With r2SCAN+rVV10, we obtain for Ba2CuAl (R3m) a width of the hyperbolic region of 0.00 eV and a mean ε2 over 800–2500 nm (interband only, no Drude term) of 33.